Simulation summary

r²SCAN run on CaTa on a ZrO₂ substrate (remark: a learned potential made the glass; this method failed a lab check: effective work function on HfO₂) finished: Φ_m,eff = 3.562 eV
r²SCAN run on crystalline WZr on a ZrO₂ substrate, interfacial oxygen 4.5 nm⁻² (remark: a learned potential made the glass; this method failed its lab check) finished: Φ_m,eff = 3.932 eV
r²SCAN run on crystalline Cr on a ZrO₂ substrate (remark: a learned potential made the glass; this method failed its lab check) finished: Φ_m,eff = 3.868 eV
r²SCAN run on crystalline Cr₃Nb on a ZrO₂ substrate, interfacial oxygen 4.5 nm⁻² (remark: a learned potential made the glass; this method failed its lab check) finished: Φ_m,eff = 3.990 eV
r²SCAN run on Rh₃Mo on a HfO₂ substrate (remark: a learned potential made the glass; this method failed a lab check: effective work function on HfO₂) finished: Φ_m,eff = 4.413 eV
r²SCAN run on crystalline Ti₃NbC₄ on a ZrO₂ substrate (remark: a learned potential made the glass; this method failed its lab check) finished: Φ_m,eff = 4.285 eV
r²SCAN run on crystalline Zr₃AlC₄ on a HfSiO₄ substrate (remark: a learned potential made the glass; this method failed its lab check) finished: Φ_m,eff = 3.756 eV
r²SCAN run on crystalline HfTiN₂ on an Al₂O₃ substrate (remark: a learned potential made the glass; this method failed its lab check) finished: Φ_m,eff = 3.265 eV
r²SCAN run on Ti₃Mg on an Al₂O₃ substrate (remark: a learned potential made the glass; this method failed a lab check: effective work function on HfO₂) finished: Φ_m,eff = 3.638 eV
r²SCAN run on Al₃Si on a HfO₂ substrate (remark: a learned potential made the glass; this method failed a lab check: effective work function on HfO₂) finished: Φ_m,eff = 3.566 eV
r²SCAN run on crystalline Nb on an Al₂O₃ substrate (remark: a learned potential made the glass; this method failed its lab check) finished: Φ_m,eff = 4.088 eV
r²SCAN run on SrW on a ZrO₂ substrate (remark: a learned potential made the glass; this method failed a lab check: effective work function on HfO₂) finished: Φ_m,eff = 3.564 eV
r²SCAN run on largely disordered La on a HfSiO₄ substrate, interfacial oxygen 4.5 nm⁻² (remark: a learned potential made the glass; this method failed its lab check) finished: Φ_m,eff = 3.524 eV
r²SCAN run on crystalline VW on a HfO₂ substrate, interfacial oxygen 4.5 nm⁻² (remark: a learned potential made the glass; this method failed its lab check) finished: Φ_m,eff = 4.083 eV
r²SCAN run on crystalline ZrAlN₂ on a ZrO₂ substrate (remark: a learned potential made the glass; this method failed its lab check) finished: Φ_m,eff = 3.529 eV
r²SCAN run on largely disordered CuHf on an Al₂O₃ substrate, interfacial oxygen 7 nm⁻² (remark: a learned potential made the glass; this method failed its lab check) finished: Φ_m,eff = 3.605 eV
r²SCAN run on crystalline MoTiN₂ on a ZrO₂ substrate, interfacial oxygen 2 nm⁻² (remark: a learned potential made the glass; this method failed its lab check) finished: Φ_m,eff = 4.260 eV
r²SCAN run on Ir₃Ta on a SiO₂ substrate (remark: a learned potential made the glass) finished: Φ_m,eff = 4.742 eV, separated-electrode WF = 4.728 eV, unrelaxed work of separation = 1.235 J/m^2
r²SCAN run on crystalline NiRh on amorphous HfO2 with 2 O/nm² between them (remark: a learned potential made the glass; this method failed its lab check) finished: Φ_m,eff = 5.135 eV
r²SCAN run on Ti₃Be on an Al₂O₃ substrate (remark: a learned potential made the glass; this method failed a lab check: effective work function on HfO₂) finished: Φ_m,eff = 3.858 eV
r²SCAN run on Rh₃Nb on a HfO₂ substrate (remark: a learned potential made the glass; this method failed a lab check: effective work function on HfO₂) finished: Φ_m,eff = 4.395 eV
r²SCAN run on Pt3Ag on amorphous SiO2 (remark: a learned potential made the glass) finished: Φ_m,eff = 4.425 eV, separated-electrode WF = 4.367 eV, unrelaxed work of separation = 0.362 J/m^2
r²SCAN run on crystalline Cu on a HfO₂ substrate, interfacial oxygen 7 nm⁻² (remark: a learned potential made the glass; this method failed its lab check) finished: Φ_m,eff = 5.760 eV
r²SCAN run on crystalline W₃Zr on a ZrO₂ substrate, interfacial oxygen 2 nm⁻² (remark: a learned potential made the glass; this method failed its lab check) finished: Φ_m,eff = 3.619 eV
r²SCAN run on Tl3W on amorphous SiO2 (remark: a learned potential made the glass) finished: Φ_m,eff = 3.800 eV, separated-electrode WF = 3.626 eV, unrelaxed work of separation = 0.149 J/m^2
r²SCAN run on crystalline Ta₃NbN₄ on a ZrO₂ substrate (remark: a learned potential made the glass; this method failed its lab check) finished: Φ_m,eff = 4.559 eV
r²SCAN run on In₃W on an Al₂O₃ substrate (remark: a learned potential made the glass; this method failed a lab check: effective work function on HfO₂) finished: Φ_m,eff = 4.040 eV
r²SCAN run on Ru₃Be on an Al₂O₃ substrate (remark: a learned potential made the glass; this method failed a lab check: effective work function on HfO₂) finished: Φ_m,eff = 4.349 eV
r²SCAN run on crystalline Os3Ti on amorphous Al2O3 with 4.5 O/nm² between them (remark: a learned potential made the glass; this method failed its lab check) finished: Φ_m,eff = 4.797 eV
r²SCAN run on crystalline Nb₃Ti on an Al₂O₃ substrate (remark: a learned potential made the glass; this method failed its lab check) finished: Φ_m,eff = 3.812 eV
r²SCAN run on crystalline V₃Pt on an Al₂O₃ substrate, interfacial oxygen 2 nm⁻² (remark: a learned potential made the glass; this method failed its lab check) finished: Φ_m,eff = 4.017 eV
r²SCAN run on crystalline TaZrN₂ on a HfSiO₄ substrate (remark: a learned potential made the glass; this method failed its lab check) finished: Φ_m,eff = 4.497 eV